| Formula | System | Theory | Closest approach of the molecule's Ti to any surface W atom [angstrom] | Closest approach of the molecule's Cl to any surface W atom [angstrom] | Maximum relative elongation of the molecule's Ti–Cl bonds on adsorption [%] | Q_Bader(adsorbate) [e] |
|---|---|---|---|---|---|---|
| bare W(110) | TiCl4 adsorbed, 1.13 nm² cell | r2SCAN+rVV10 | 2.70 | 2.50 | 11 | -1.04 |